{"compound": "NbScGe", "space_group": "P4/nmm", "method": "DFT-PBEsol", "formation energy [eV/atom]": -0.69}
{"compound": "SnCdAg2S3Se", "space_group": "Cm", "method": "PBEsol+D3", "remark": "doubtful: it includes the strain energy of another functional's geometry", "formation energy [eV/atom]": -0.36}
{"compound": "PtSe", "space_group": "P4_2/m", "method": "SCAN", "remark": "doubtful: it includes the strain energy of another functional's geometry", "formation energy [eV/atom]": -0.38}
{"compound": "SnCdNaKS4", "space_group": "I-4", "method": "DFT (r2SCAN)", "formation energy [eV/atom]": -1.02}
{"compound": "Ca5Sr3", "space_group": "Cmmm", "method": "DFT (LDA)", "remark": "doubtful: it includes the strain energy of another functional's geometry", "formation energy [eV/atom]": 0.05}
{"compound": "Sn2Au2PdSb2", "space_group": "C2/m", "method": "AM05", "remark": "doubtful: it includes the strain energy of another functional's geometry", "formation energy [eV/atom]": -0.16}
{"compound": "GaIn5N4Sb2", "space_group": "Cm", "method": "DFT (LDA)", "remark": "doubtful: it includes the strain energy of another functional's geometry", "formation energy [eV/atom]": -0.01}
{"compound": "VMo2Se5Te", "space_group": "Cm", "method": "rVV10", "formation energy [eV/atom]": -0.52}